First-principles data

1. InGaZnO4 (R3m) with I on 2.78% of the O sites (1.4×10²¹ cm⁻³), crystal with Ga and Zn in separate layers, periodic array of neutral dopants, site beside 1 Ga and 3 Zn, at the undoped r2SCAN lattice, no spin-orbit coupling: LAK on r2SCAN geometries (remark: not checked against measurements) number of free electrons per dopant atom 1
2. amorphous HfO2 film on amorphous InGaZnO4, O atom (bonded to 3 Hf at 1.99 to 2.04 Å; 5.8 Å into the amorphous HfO2 from the interface) in a stack: PBEsol ΔSCF on HSE06 geometries (remark: atoms' shifts narrowly missed their lab check; one small model of the interface) O 1s chemical shift from the average binding energy in the bulk-like region of the amorphous HfO2 0.18 eV, O 1s binding energy shift without final-state screening, measured from the average line inside the amorphous HfO2 0.03 eV, ΔBE(O 1s) from final-state screening (vs. a-HfO2 interior average) 0.15 eV
3. atomic H adsorbed on Al-terminated θ-CuAl2(001) precovered with 16.4 H per nm², 1.83 nm² cell: r2SCAN+rVV10//rev-vdW-DF2 (remark: the same calculation in rev-vdW-DF2 missed its lab check on clean surfaces; the surface itself rearranges; may include a further rebuilding of the surface; the clean surface's cell may differ in width) adsorption energy penalty vs. the clean surface (positive = weaker binding) -0.28 eV
4. SiH3SiHSiH3 adsorbed on Ni-terminated δ-Ni2Si(100) (axes b < a < c) precovered with 5.7 CO per nm², 1.05 nm² cell: RPBE//rev-vdW-DF2 (remark: the same calculation in rev-vdW-DF2 missed its lab check on clean surfaces; the layer rearranges into a higher form than its reference, and a lower one may exist; an adsorbate has partly split; a bond is so stretched that an adsorbate may be little more than its pieces; an adsorbed state may be short-lived) adsorption energy penalty vs. the clean surface (positive = weaker binding) 2.60 eV